With DFT-PBEsol, we obtain for tetragonal ordered Li2S0.5Se0.5 (P4/mmm, no. 123) a static dielectric constant of 7.9.

Calculations on Ta_W (site 2 of 3) in monoclinic W3ReS2Se6 (Pm, no. 6) (on 1 of 6 sublattice sites) with DFT (LDA) yield a density of states within about 0.4 eV of the Fermi level of 0.281 states/eV per atom.

With DFT (r2SCAN), we obtain for a neutral Nb vacancy in NbPd6Cu (P4/mmm) (32-atom cell) a density of states within about 0.4 eV of the Fermi level of 0.888 states/eV per atom.

Calculations on neutral Ta_Li in cubic Li3BaTa4O12 (Im-3, no. 204) (40-atom supercell, referenced to the pure elements) with DFT (r2SCAN) yield a formation energy of 4.96 eV.